Computed values

compound & case & theory & remark & result \\
\hline
rutile tin dioxide & mercury substitutional on tin (Hg$_\text{Sn}$), charge -2, atom: Sn with 6 O at 1.98 to 2.09 Å, 3.2 Å from the defect & r2SCAN ΔSCF & such values missed their lab check, which had only other elements & Sn 3d BE shift vs. pristine crystal -1.06 eV; initial-state Sn 3d binding-energy shift with respect to the pristine crystal -1.06 eV; core-hole screening component of the tin 3d XPS chemical shift vs. the defect-free crystal 0.00 eV \\
m-hafnia & pair made of a nitrogen substitutional on oxygen and a tin substitutional on hafnium (N$_\text{O}$–Sn$_\text{Hf}$), charge -1, on the O site with 4 Hf at 2.14 to 2.25 Å, atom: Sn with 6 O at 2.05 to 2.54 Å and 1 N at 2.06 Å, part of the defect & PBEsol ΔSCF on r2SCAN geometries & such values missed their lab check, which had only other elements & Sn 3d binding energy minus that of tin substituting for hafnium in charge state 0 -0.57 eV \\